According to r²SCAN ΔSCF, a Ga atom (neighbours O at 1.81, 1.83, 1.87 and 1.87 Å; nearest metal Ga at 3.04 Å) in amorphous InGaZnO4 of low density (5.24 g/cm³) (defect-free, quenched sample 5) (remark: not checked against measurements; a learned potential made the glass) has a Ga 2p XPS binding energy shift vs. the mean over Ga atoms in the defect-free film of 0.19 eV.